r2SCAN-D4/SMD//B3LYP-D4 predicts that Si-O bond breaking by HF₂⁻ in the water-solvated Si(CH₃)₂F-OSiH₃ cluster model of a low-permittivity organosilicate (3 further explicit waters, etchant at 1 mol/L, associative path) (remark: this method missed its lab check) has a relative Gibbs energy of the pre-reactive complex (25 °C, separated reactants as zero) of 30.1 kJ mol⁻¹, a ΔG‡(TS1) vs. separated reactants (Si–F formation, 25 °C) of 49.2 kJ mol⁻¹, a ΔG of the adduct intermediate with respect to the separate reactants at 25 °C of 42.9 kJ mol⁻¹, a free-energy change from the separated reactants to the second transition state (Si–O bond scission accompanied by hydrogen transfer) at 25 °C of 57.4 kJ mol⁻¹ and a ΔG_PC relative to isolated reactants (T = 25 °C) of 29.7 kJ mol⁻¹.
PBE0-D3(BJ) on r2SCAN+rVV10 geometries gives the reaction Si-O + HCl → Si-Cl + H-O of one molecule with one Si-O bond in low-k organosilicate glass (SiCOH) with a 2:3 CH3:Si ratio (Si₂₇C₁₈O₄₅H₅₄ supercell) (at the bond with the lowest transition state found) (remark: barely checked against measurements; the glass is a bond-switching model; probably about 0.2 eV too low, to judge by coupled cluster on molecules) a reaction barrier measured from the molecule's most stable state beside the bond of 0.97 eV.
r2SCAN+rVV10//rev-vdW-DF2 gives the reaction Ir(C2H4)(Cp)* → Ir(C2H4)* + (Cp)* on Al/Ir-terminated IrAl(110) (remark: this method puts whole depositions too far uphill) a reaction energy E_rxn, non-interacting separate adsorbates of 0.31 eV.
ωB97M-V//ωB97X-D3(BJ) predicts that the dissociation of CFCl₂I into CFCl₂ and I in the gas phase (remark: not checked against measurements) has a dissociation energy at 0 K of 1.82 eV.
r2SCAN-D4//ωB97X-D3(BJ) predicts that the gas-phase dissociative ionization e⁻ + MoOCl(NH2) → MoO(NH2) + Cl⁺ + 2 e⁻ (remark: not checked against measurements; a ground state's spin is unsure) has a thermochemical reaction threshold ΔE(0 K) of 17.48 eV.
harmonic transition-state theory on rev-vdW-DF2 predicts that the reaction BOC(CH3)(CHC(CH3)(O))* → acac* + B* on Co(0001) (acac: acetylacetonate) (remark: this method missed its lab check on barriers; only an estimate, as no saddle converged) has a log10 k_f(200 °C) in s⁻¹ of -6.1, a log10 k_f(300 °C) in s⁻¹ of -2.9, a log10 k_f(400 °C) in s⁻¹ of -0.5 and a lg(k_rev/s⁻¹) at 300 °C, site-normalised, unit coverages of 4.0.
r2SCAN-D4//ωB97X-D3(BJ) predicts that the gas-phase dissociation WO(NH2) → W(NH2) + O (remark: not checked against measurements; a ground state's spin is unsure) has a dissociation energy at 0 K of 7.87 eV.
HSE06 ΔSCF predicts that the mean line of the regular Al atoms inside the amorphous Al2O3 in a stack of amorphous SiO₂ with an amorphous Al₂O₃ overlayer (remark: one small model of the interface) has an Al 2p BE vs. amorphous Al₂O₃ VBM (calibrated to one measured line) of 72.06 eV.
TASK predicts that an O vacancy near the interface of amorphous Al2O3 on amorphous In3GaZn2O8 (1.2 Å into the amorphous Al2O3 from interface 1, at a site bonded to 3 Al) (remark: one site in one model; one charge is only metastable; not converged with the cell's size; a lower structure may be missing; the same calculation in HSE06 missed its lab check) has an ε(+2/+1) − E_VBM, a-In₃GaZn₂O₈ of 4.49 eV and an ε(+2/0) − E_VBM, a-In₃GaZn₂O₈ of 3.36 eV.
ωB97M-V/SMD//B3LYP-D4 gives hydrolytic Si–O cleavage facilitated by aqueous H₂PO₄⁻ in a Si(OH)₃-OSi(OH)₃ cluster representing SiO₂ (3 further explicit waters, etchant at 1 mol/L, associative path) (remark: this method missed its lab check; the change with temperature is unreliable) an activation free energy at 80 °C (largest rise from the reactants or any earlier minimum) of 67.9 kJ mol⁻¹, a base-10 logarithm of the per-bond Eyring rate in s⁻¹ at 80 °C and an etchant concentration of 1 mol L⁻¹ of 2.8, an activation free energy at 160 °C (largest rise from the reactants or any earlier minimum) of 84.2 kJ mol⁻¹ and a base-10 logarithm of the per-bond Eyring rate in s⁻¹ at 160 °C and an etchant concentration of 1 mol L⁻¹ of 2.8.
B2GP-PLYP-D3(BJ)//ωB97X-D3(BJ) gives the gas-phase dissociative electron attachment e⁻ + GaMe2(Me-amd) → GaMe(Me-amd) + CH3⁻ (Me-amd: N,N'-dimethylacetamidinato) (remark: not checked against measurements) a thermochemical reaction threshold ΔE(0 K) of 3.33 eV.
r2SCAN-D4//PBE0-D3(BJ) gives the gas-phase reaction PCl2(NEtMe) → PCl2 + NEtMe (remark: not checked against measurements) a bond dissociation enthalpy (BDE) at 298 K of 272.2 kJ mol⁻¹.
r2SCAN + T-matrix and Boltzmann transport gives As on N's site in wurtzite AlN (P63mc) (charge +1, 1 unpaired electron, no free-carrier scattering, averaged over directions) (remark: this method missed its lab check on dopants that give free carriers; the defect's scattering is probably a little low; leaves out scattering by the defect's spin or reorientation) a lattice thermal conductivity (LTC) with 1 × 10^17 defects/cm^3 at T = 300 K of 341 W m-1 K-1, a phonon heat conductivity for 1 × 10¹⁸ defects per cubic centimetre at 300 K of 320 W m-1 K-1, a lattice thermal conductivity at 300 K for a defect concentration of 1 × 10¹⁹ cm⁻³ of 233 W m-1 K-1 and a phonon thermal conductivity at 300 K and a defect density of 1 × 10²⁰ cm⁻³ of 100 W m-1 K-1.
HSE06 on r2SCAN geometries predicts that an O atom (bonded to 1 In, 1 Ga and 1 Zn; 2.72 Å from the defect) at an O vacancy holding one H (charge -1; as H on metal; the missing O was bonded to 2 In and 1 Zn; nearest metals In at 2.0 Å, Zn at 2.3 Å, In at 2.5 Å, Ga at 2.8 Å and Ga at 3.4 Å) in amorphous In-Ga-Zn oxide (In:Ga:Zn = 3:2:1) (remark: such values missed their lab check; a learned potential made the glass; it may ionize in a larger cell; metals trap two of the electrons, and in HSE06 such forms are almost never as stable as charge +1) has a ¹⁷O quadrupolar coupling constant C_Q of 4.73 MHz.
ωB97M-V//ωB97X-D3(BJ) gives the gas-phase dissociative electron attachment e⁻ + MnMe(CO)4 → Mn(CO)4 + CH3⁻ (remark: not checked against measurements; a ground state's spin is unsure) a thermochemical reaction threshold ΔE(0 K) of 2.29 eV.
transition-state theory on r2SCAN-D4//PBE0-D3(BJ) predicts that the gas-phase reaction W(OMe)6 → WH(OMe)5 + HCHO (remark: not checked against measurements) has a lg(k∞/s⁻¹) at T = 200 °C of -12.2, a lg(k∞/s⁻¹) at T = 300 °C of -7.7 and a lg(k∞/s⁻¹) at T = 400 °C of -4.6.